{"formula": "TaWS4", "sg": "P-6m2", "case": "neutral S vacancy (next to 3 W), 24-atom cell", "xc": "PBE+D3(BJ)", "mean outward shift of the defect site's first shell of neighbours [Å]": -0.036, "largest shift of a host atom [Å]": 0.039}
{"formula": "HfSiC2", "sg": "P3m1, No. 156", "case": "neutral Si monovacancy (V_Si) (site 1 of 3), simulation box of 36 atoms", "xc": "DFT-r2SCAN", "mean outward shift of the defect site's first shell of neighbours [Å]": 0.378, "largest shift of a host atom [Å]": 0.457}
{"formula": "NbBiCl", "sg": "P3m1, No. 156", "case": "2D form, 3-layer slab", "xc": "rev-vdW-DF2", "calculated band gap [eV]": 0.0}
{"formula": "ZnGeHfSnO6", "sg": "R3, No. 146", "xc": "DFT-r2SCAN", "remark": "doubtful: it includes the strain energy of another functional's geometry", "energy of mixing from ZnGeSn2O6 and ZnGeHf2O6 in the R3 structure [meV/atom]": 3.244}